compound	symmetry	theory	result
Mo3Zn3N	Fd-3m	r²SCAN	Im ε_inter at ħω = 3 eV 21; Im ε_inter at ħω = 5 eV 9.5
Br₆NiPbRb₂	Fm3̄m	r2SCAN+U+rVV10	electron DOS effective mass 5.6 m_0; NC (300 K) 3.4e+20 per cm³; spacing of the two lowest conduction bands in the spin channel of the CBM 0.00 eV; effective mass of a hole (m*h) 0.77 m_0; density of states effective mass of holes 1.6 m_0; 300 K effective density of valence-band states NV 4.9e+19 per cm³